Calculated properties

Q: What does PBE0-D3(BJ)/SMD//B3LYP-D4 with no outer waters give for the aqueous conversion of [La(C2H4NO2)2(H2O)5]⁺ (capped square antiprismatic, singlet, ligand bound by 2 amine N and 2 carboxyl O) to [La(C2H4NO2)2(H2O)6]⁺ (capped square antiprismatic, singlet, ligand bound by 1 amine N and 2 carboxyl O) (balanced by liquid water; ligand, in any protonation state: glycinate) (remark: not checked against measurements)?
A: The standard Gibbs free energy change at 25 °C is 13.0 kJ/mol.

Task: estimate the ωB97M-V/SMD//B3LYP-D4 with no outer waters result for the aqueous conversion of [Te(C3H3O4)(OH)3] (seesaw, singlet, ligand bound by 1 carboxyl O, protonated at carboxyl O) to [Te(C3H3O4)(OH)3(H2O)] (square pyramidal, singlet, ligand bound by 1 carboxyl O, protonated at carboxyl O) (balanced by liquid water; ligand, in any protonation state: malonate) (remark: not checked against measurements).
Answer: standard Gibbs free energy change at 25 °C 14.8 kJ/mol

Task: estimate the ωB97M-V/SMD//B3LYP-D4 with 12 explicit outer waters and a learned potential's vibrations result for the aqueous conversion of [Fe(C2H8N2)(OH)(H2O)3]⁺ (octahedral, quintet, ligand bound by 2 amine N) to [Fe(C2H8N2)(OH)(H2O)2]⁺ (square pyramidal, quintet, ligand bound by 2 amine N) (balanced by liquid water; ligand, in any protonation state: ethylenediamine) (remark: not checked against measurements; unsure by about 10 kJ/mol).
Answer: standard Gibbs free energy change at 25 °C 10.0 kJ/mol

Task: estimate the LC-ωPBE-D3(BJ)/SMD//B3LYP-D4 with no outer waters result for the aqueous conversion of [Sc(C6H4O2)(OH)(H2O)3] (distorted octahedral, singlet, ligand bound by 2 phenolic O) to [Sc(C6H4O2)(OH)(H2O)4] (pentagonal bipyramidal, singlet, ligand bound by 2 phenolic O) (balanced by liquid water; ligand, in any protonation state: catecholate) (remark: not checked against measurements).
Answer: standard Gibbs free energy change at 25 °C 20.5 kJ/mol

Q: What does ωB97M-V/SMD//B3LYP-D4 with no outer waters give for the aqueous conversion of [CeCl2(OH)(H2O)4]⁺ (pentagonal bipyramidal, singlet) to [CeCl2(OH)(H2O)5]⁺ (dodecahedral, singlet) (balanced by liquid water) (remark: not checked against measurements)?
A: The standard Gibbs free energy change at 25 °C is 6.2 kJ/mol.

Task: estimate the ωB97M-V/SMD//B3LYP-D4 with no outer waters result for the aqueous conversion of [V(C6H4O2)(H2O)4]⁺ (octahedral, triplet, ligand bound by 2 phenolic O) to [V(C6H5O2)(OH)(H2O)3]⁺ (octahedral, triplet, ligand bound by 1 phenolic O and 1 phenolic OH, protonated at coordinated phenolic O) (balanced by liquid water; ligand, in any protonation state: catecholate) (remark: not checked against measurements).
Answer: standard Gibbs free energy change at 25 °C 11.8 kJ/mol

Q: What does ωB97M-V/SMD//B3LYP-D4 with 12 explicit outer waters and a learned potential's vibrations give for the aqueous conversion of [Sb(O2)(OH)5]²⁻ (octahedral, singlet, ligand bound by 1 O) to [SbO(HO2)(OH)4]²⁻ (octahedral, singlet, ligand bound by 1 O, protonated at O) (balanced by liquid water; ligand, in any protonation state: peroxide) (remark: not checked against measurements; unsure by about 10 kJ/mol)?
A: The standard Gibbs free energy change at 25 °C is 3.0 kJ/mol.

Task: estimate the r2SCAN-D4/SMD//B3LYP-D4 with no outer waters result for the aqueous conversion of [Zn(C2H6O7P2)(H2O)4] (octahedral, singlet, ligand bound by 2 phosphoryl O, protonated at alcohol O and phosphoryl O ×2) to [Zn(C2H6O7P2)(H2O)4] (trigonal bipyramidal, singlet, ligand bound by 1 phosphoryl O, protonated at alcohol O and phosphoryl O ×2) (ligand, in any protonation state: 1-hydroxyethane-1,1-diphosphonate) (remark: not checked against measurements).
Answer: standard Gibbs free energy change at 25 °C 18.9 kJ/mol

Q: What does PBE0-D3(BJ)/SMD//B3LYP-D4 with no outer waters give for the aqueous conversion of [Ca(NO3)(OH)(H2O)5] (distorted pentagonal bipyramidal, singlet, ligand bound by 1 O) to [Ca(NO3)(OH)(H2O)6] (dodecahedral, singlet, ligand bound by 1 O) (balanced by liquid water; ligand, in any protonation state: nitrate) (remark: not checked against measurements)?
A: The standard Gibbs free energy change at 25 °C is 17.7 kJ/mol.

Task: estimate the ωB97M-V/SMD//B3LYP-D4 with 12 explicit outer waters and a learned potential's vibrations result for the aqueous conversion of [Hf(C4H3O6)(H2O)5]⁺ (dodecahedral, singlet, ligand bound by 1 alcohol O and 2 carboxyl O, protonated at alcohol O) to [Hf(C4H4O6)(OH)(H2O)4]⁺ (pentagonal bipyramidal, singlet, ligand bound by 1 alcohol O and 1 carboxyl O, protonated at alcohol O and carboxyl O) (balanced by liquid water; ligand, in any protonation state: L-tartrate) (remark: not checked against measurements; unsure by about 10 kJ/mol).
Answer: standard Gibbs free energy change at 25 °C 27.0 kJ/mol

Q: What does LC-ωPBE-D3(BJ)/SMD//B3LYP-D4 with no outer waters give for the aqueous conversion of [In(C5H8NO2)(H2O)4]²⁺ (octahedral, singlet, ligand bound by 1 amine N and 1 carboxyl O) to [In(C5H9NO2)(OH)(H2O)4]²⁺ (octahedral, singlet, ligand bound by 1 carboxyl O, protonated at amine N) (balanced by liquid water; ligand, in any protonation state: L-prolinate) (remark: not checked against measurements)?
A: The standard Gibbs free energy change at 25 °C is 8.1 kJ/mol.

Task: estimate the PBE0-D3(BJ)/SMD//B3LYP-D4 with no outer waters result for the aqueous conversion of [Cu(C3H4N2)3(H2O)2]²⁺ (square pyramidal, doublet, ligand bound by 3 ring N, protonated at ring N ×3) to [Cu(C3H4N2)3(H2O)3]²⁺ (octahedral, doublet, ligand bound by 3 ring N, protonated at ring N ×3) (balanced by liquid water; ligand, in any protonation state: imidazole) (remark: not checked against measurements).
Answer: standard Gibbs free energy change at 25 °C 9.6 kJ/mol

Q: What does ωB97M-V/SMD//B3LYP-D4 with 12 explicit outer waters and a learned potential's vibrations give for the aqueous conversion of [Ti(C2H3O3)(OH)(H2O)4]²⁺ (octahedral, singlet, ligand bound by 1 alcohol O, protonated at carboxyl O) to [TiO(C2H4O3)(H2O)4]²⁺ (octahedral, singlet, ligand bound by 1 carboxyl O, protonated at alcohol O and carboxyl O) (balanced by liquid water; ligand, in any protonation state: glycolate) (remark: not checked against measurements; unsure by about 10 kJ/mol)?
A: The standard Gibbs free energy change at 25 °C is 12.0 kJ/mol.